Computed values

NbRu2Al (#225) | HSE12s | density of states within about 0.4 eV of the Fermi energy: 0.024 states/eV per atom
Ta2Nb4C3N3 (#164) | r2SCAN+SOC | density of states within about 0.4 eV of the Fermi energy: 0.302 states/eV per atom
RuCuO4 (#30) | AM05 | density of states within about 0.4 eV of the Fermi energy: 0.563 states/eV per atom
L12 TaCo3, substitutional antimony impurity at the tantalum site, 25% Sb | HSE | density of states within about 0.4 eV of the Fermi energy: 0.337 states/eV per atom